## WMo4S4Se6 in No. 8, isolated sheet, layer count 1
r²SCAN+D3(BJ) results
hole mass (harmonic mean over directions): 0.557 m_e

## Mg2Zn3S4Se in Imm2
r2SCAN results
remark: doubtful
hole mass (harmonic mean over directions): 0.565 m_e

## SrCaMgP2 in Cmc21
r²SCAN+D3(BJ) results
hole mass (harmonic mean over directions): 0.475 m_e

## SrPtPoO6 in P312
r²SCAN+D3(BJ) results
remark: doubtful
hole mass (harmonic mean over directions): 1.766 m_e

## Bi4S3O3 in No. 9
PBEsol results
hole mass (harmonic mean over directions): 0.949 m_e

## InSb5Se4Te5 in No. 8
LDA results
remark: doubtful: the gap is so narrow that the bands may be inverted
hole mass (harmonic mean over directions): 0.566 m_e

## In2SiS3 in P-1, sheet, 2 layers
rVV10 results
hole mass (harmonic mean over directions): 1.187 m_e

## Ba6PtS5 in No. 12
PBEsol results
remark: doubtful
hole mass (harmonic mean over directions): 1.001 m_e